First-principles data

| Compound | Symmetry | System | Theory | Remark | Energy of formation [eV] |
|---|---|---|---|---|---|
| Cu5Rh4 | I4/mmm | neutral Cu-on-Rh antisite (CuRh), supercell of 27 atoms, under rhodium-rich conditions | r2SCAN meta-GGA | - | -0.16 |
| Rh3CaO4 | Pm-3n | neutral Ca-on-Rh antisite (CaRh), relative to the pure elements, supercell of 32 atoms | MACE-MPA-0 (machine-learned potential) | - | -3.50 |
| PbMgSe2 | P-1 | neutral Se vacancy (VSe) (next to 3 Mg and 3 Pb), relative to the pure elements, supercell of 32 atoms | HSE06 hybrid DFT | doubtful: it includes the strain energy of another functional's geometry | 2.61 |
| LaLuO2 | R-3m | neutral H interstitial (H_i), relative to the pure elements, supercell of 28 atoms | MACE-MPA-0 (machine-learned potential) | - | -0.28 |
| Co2CuTe4 | I41/amd | neutral native Cu interstitial (Cu_i), relative to the pure elements, supercell of 28 atoms | DFT (PBEsol) | - | 0.93 |
| Al8Mn4Ca | Immm | neutral Al vacancy (VAl) (12-fold site), relative to the pure elements, supercell of 26 atoms | HSE06 hybrid DFT | doubtful: it includes the strain energy of another functional's geometry | -6.52 |
| Fe4ThP12 | Im-3 | neutral Fe-on-P antisite (FeP), relative to the pure elements, supercell of 34 atoms | HSE06 hybrid DFT | doubtful: it includes the strain energy of another functional's geometry | 3.51 |
| Mo2W2STe7 | P3m1 | neutral Te vacancy (VTe) (site 6 of 7), relative to the pure elements, supercell of 36 atoms | SOGGA | doubtful: it includes the strain energy of another functional's geometry | 2.31 |
| Cd2Pb2S3Te | P1 | neutral F interstitial (F_i), relative to the pure elements, supercell of 32 atoms | HSE06 hybrid DFT | doubtful: it includes the strain energy of another functional's geometry | -2.04 |
| RbKCd2As2 | P4mm | neutral Rb-on-K antisite, 24-atom cell, from the pure elements | DFT-LDA | doubtful: it includes the strain energy of another functional's geometry | -0.03 |
| CdAt3 | C2 | neutral At vacancy (VAt) (site 2 of 4), supercell of 32 atoms, under cadmium-rich conditions | HSE06 hybrid DFT | doubtful: it includes the strain energy of another functional's geometry | 0.60 |
| BiCuSrS3 | Cmcm | neutral Cu-on-Sr antisite (CuSr), relative to the pure elements, supercell of 36 atoms | MACE-MPA-0 (machine-learned potential) | - | 4.90 |
| NbTi2Si2 | P4/mbm | neutral Nb vacancy (VNb), relative to the pure elements, supercell of 30 atoms | HSE06 hybrid DFT | doubtful: it includes the strain energy of another functional's geometry | 4.10 |
| Ga4CoCa | P21/m | neutral Ca vacancy (VCa), relative to the pure elements, supercell of 24 atoms | DFT (PBEsol) | - | 2.96 |
| Sc2Te3 | P-1 | neutral Te vacancy (VTe) (site 1 of 6), supercell of 40 atoms, under scandium-rich conditions | N12 | doubtful: it includes the strain energy of another functional's geometry | 1.18 |
| SnGe8Si3 | Pmm2 | neutral Si vacancy (VSi) (site 2 of 3), relative to the pure elements, supercell of 24 atoms | DFT (PBEsol) | - | 2.52 |
| Pd5YMg2 | I4/mmm | neutral Pd vacancy (VPd) (next to 4 Mg, 6 Pd and 2 Y), relative to the pure elements, supercell of 32 atoms | r2SCAN meta-GGA | - | 1.70 |
| Zn3STe2 | P63mc | neutral H interstitial (H_i), relative to the pure elements, supercell of 36 atoms | PET-OMat-S (machine-learned potential) | - | 1.14 |
| BiAuCs2 | Cmcm | neutral native Cs interstitial (Cs_i), relative to the pure elements, supercell of 32 atoms | SevenNet-0 (machine-learned potential) | - | 0.29 |
| La5Si2Te | Fmmm | neutral Si-on-Te antisite (SiTe), relative to the pure elements, supercell of 32 atoms | DFT (PBEsol) | - | 1.37 |
| AgLaBaS3 | C2/m | neutral Ba-on-La antisite (BaLa), relative to the pure elements, supercell of 36 atoms | r2SCAN meta-GGA | - | 2.26 |
| AlFe2Mn | F-43m | neutral Fe vacancy (VFe) (next to 4 Al and 4 Fe), relative to the pure elements, supercell of 32 atoms | PET-OMat-S (machine-learned potential) | - | 1.53 |
| AlAuCa | Pnma | neutral Ca vacancy (VCa), relative to the pure elements, supercell of 24 atoms | DFT (PBEsol) | - | 2.53 |
| Y2MgS4 | Cmc21 | neutral F interstitial (F_i), relative to the pure elements, supercell of 42 atoms | HSE06 hybrid DFT | doubtful: it includes the strain energy of another functional's geometry | -1.35 |
| CaPt2 | P63/mmc | neutral Pt vacancy (site 1 of 2), 36-atom cell, Pt-rich | r²SCAN+SOC | doubtful: it includes the strain energy of another functional's geometry | 1.50 |
| Ni4MoTi3Si4 | Pm | neutral Ti-on-Ni antisite (TiNi) (site 1 of 4), relative to the pure elements, supercell of 24 atoms | r2SCAN meta-GGA | - | 1.56 |
| Ga6AlAsSb6 | Imm2 | neutral Al-on-Sb antisite (site 3 of 3), 28-atom cell, from the pure elements | DFT-LDA | doubtful: it includes the strain energy of another functional's geometry | 1.78 |
| Ni3Cu2Ge2 | R-3m | neutral H interstitial (H_i), relative to the pure elements, supercell of 28 atoms | r²SCAN+rVV10 | - | 0.42 |
| Ru6NbTa2Ti3 | P4mm | neutral Nb-on-Ti antisite (NbTi) (site 1 of 3), relative to the pure elements, supercell of 24 atoms | r2SCAN meta-GGA | - | 1.42 |
| In5PdY3 | P31m | neutral native In interstitial (In_i), relative to the pure elements, supercell of 27 atoms | HSE06 hybrid DFT | doubtful: it includes the strain energy of another functional's geometry | 2.36 |
| Al2Ga3P3Sb2 | Cm | neutral P vacancy (VP) (site 1 of 2), relative to the pure elements, supercell of 30 atoms | HSE06 hybrid DFT | doubtful: it includes the strain energy of another functional's geometry | 3.88 |
| Au4SrBa3 | Im-3m | neutral Au vacancy (VAu), relative to the pure elements, supercell of 32 atoms | PET-OMAD-S (machine-learned potential) | - | 1.07 |